InSbSeTe₂ (C2/m), same cell size and shape as BiSbSeTe₂ | HSE06+D3(BJ) | calculated band gap 0.25 eV
Ba5SSe4 (Immm) | HSE06 | calculated band gap 2.86 eV
Pd₇Sb (Fm3̄m) | HSEsol | calculated band gap 0.00 eV
Ti₂V₃CN₄ (P6̄m2), same cell size and shape as Ti₂Nb₃CN₄ | LDA | calculated band gap 0.00 eV